First-principles data

* orthorhombic HfTiN2Cl2 (space group Pmm2, No. 25): LDA (remark: doubtful) electron band mass 0.45 m₀
* triclinic Sn2SiGeO8 (space group P1, No. 1): PBEsol electron band mass 0.54 m₀
* monoclinic SnPt2S2Se4 (space group C2, No. 5), nanosheet, 1-layer slab: PBEsol (remark: doubtful) electron band mass 0.66 m₀
* monoclinic InGaAl2O6 (space group Cm, No. 8): LDA electron band mass 0.30 m₀
* monoclinic Sc3GaBAl3N8 (space group Pm, No. 6): LDA electron band mass 0.33 m₀
* tetragonal Cd5S3Te2 (space group I-4m2, No. 119): PBE+D4 electron band mass 0.07 m₀
* cubic Ba2TiSnO6 (space group Fm-3m, No. 225): PBE+U electron band mass 0.48 m₀
* monoclinic Ga2AlPAs2 (space group Cm, No. 8): PBEsol+D3(BJ) electron band mass 0.09 m₀
* monoclinic Sn2Si2SO7 (space group Cm, No. 8): r²SCAN electron band mass 0.33 m₀
* rhombohedral AlIn3Sb3As (space group R3m, No. 160): r²SCAN (remark: doubtful) electron band mass 0.04 m₀
* orthorhombic In2Te5 (space group Cmc2_1, No. 36): rev-vdW-DF2 electron band mass 0.23 m₀
* rhombohedral Cs2Tl2Cl3F3 (space group R3m, No. 160): PBE electron band mass 0.66 m₀
* In2SeS (space group P-3m1): r2SCAN+D4 electron band mass 0.15 m₀
* tetragonal MgHgS2 (space group P-4m2, No. 115): PBEsol+D3(BJ) electron band mass 0.16 m₀
* cubic Cs2SiCl6 (space group Fm-3m, No. 225): r²SCAN electron band mass 0.67 m₀
* InGa2AlP4 (space group Amm2): r²SCAN electron band mass 0.21 m₀
* trigonal PtS2 (space group P-3m1, No. 164), nanosheet, 4 ML: LDA (remark: doubtful: the gap is so narrow that the bands may be inverted) electron band mass 0.37 m₀
* hexagonal Al2SeS (space group P6_3mc, No. 186), nanosheet, 3 ML: PBEsol+D3(BJ) (remark: doubtful) electron band mass 0.47 m₀
* WMoSe4 (space group C2/m), sheet, 2 layers: PBE+D3(BJ) (remark: doubtful) electron band mass 1.09 m₀
* monoclinic In2AlGaO6 (space group Cm, No. 8): LAK electron band mass 0.29 m₀
* monoclinic Hf2AsO2Cl (space group P2_1, No. 4): PBE electron band mass 0.94 m₀
* CdGaAlTe4 (space group C2): LDA (remark: doubtful) electron band mass 0.48 m₀
* orthorhombic SnGe2SiO8 (space group Pmmm, No. 47): r²SCAN electron band mass 0.25 m₀
* monoclinic FeTeO4F (space group C2/c, No. 15): PBE (remark: not the ground state; doubtful: the gap is so narrow that the bands may be inverted) electron band mass 1.09 m₀